First-principles data

K2NaN9 (C2/m, monoclinic) by GGA-PBEsol -> hole effective mass (harmonic mean over directions) 2.360 m₀, Voigt–Reuss–Hill shear modulus 5.19 GPa, Young's modulus (Voigt–Reuss–Hill average) 14.33 GPa, max. Γ phonon freq. (computed cell) 2146 1/cm, energy relative to the composition-weighted average of KN3 and NaN3 in their R-3m forms 4.665 meV/atom, Poisson's ratio from the Hill-averaged bulk and shear moduli 0.380
CdInAlSe3Te (P1), +1.2% uniaxial strain along [100] by r²SCAN -> cell volume per atom 29.4 Å³/atom
In4LaY (F-43m, cubic) by r2SCAN+SOC -> DOS within ~0.2 eV of EF 0.494 states/eV per atom
Ba2Bi2O2Te3 (C2/m, monoclinic) by GGA-PBEsol (remark: doubtful) -> average electron effective mass 0.24 m₀
CdPb3Te4 (Pmm2), on the lattice of CdHg3Te4 by GGA-PBEsol (remark: without LO-TO splitting) -> highest optical phonon frequency at Γ 174 1/cm
BeZnPb2SbPAs2 (P1, triclinic) by optB86b-vdW (remark: doubtful: it includes the strain energy of another functional's geometry) -> energy relative to the composition-weighted average of BeZnPb2P2As2 and BeZnPb2Sb2As2 in their P1 forms 9.815 meV/atom
Ti3O (R-3c, rhombohedral) by PBEsol+DMFT -> maximum dynamically screened moment of a d shell in the paramagnetic state 0.116 μ_B, largest equal-time local magnetic moment of any d shell 1.623 μ_B, mass enhancement m*/m 1.247
MgZn4SeTe4 (Imm2, orthorhombic) by r²SCAN -> average electron effective mass 0.14 m₀
Al2TeSe4 (I4/m) by GGA-PBEsol -> speed of sound (shear waves, polycrystal) 2.164 km/s, θD from the mean sound velocity 241.7 K
ScInPbCl6 (P312, trigonal) by PET-OMat-S (machine-learned potential) -> formation energy from the elements -1.72 eV per atom
Ca2RuZn3 (R-3m, rhombohedral) by HSE06 (remark: without LO-TO splitting) -> highest optical phonon frequency at Γ 220 1/cm
RhCuAl4 (P3m1, trigonal) by r²SCAN -> bulk resistivity × MFP, c direction 9.978 10⁻¹⁶ Ω m²